DFT results

Compound  Space group  Case  Method  Result
trigonal niobium molybdenum selenide NbMoSe$_4$  No. 164  uniaxial strain ∥ [11$\bar{2}$0]: -2%  DFT (LDA)  DOS near E$_F$ (about ±0.4 eV) 0.406 states/eV per atom
tetragonal bismuth vanadium aluminum oxide Bi$_2$VAlO$_6$  No. 123  -  DFT (r2SCAN)  formation energy per atom -2.03 eV per atom
trigonal Pd-In compound Pd$_2$In$_3$  No. 164  -  DFT (PBEsol)  average volume per atom 19.6 Å³ per atom
tetragonal Nb-Ru-Al compound NbRu$_4$Al$_3$  No. 139  -  r2SCAN-L  DOS near E$_F$ (about ±0.4 eV) 0.529 states/eV per atom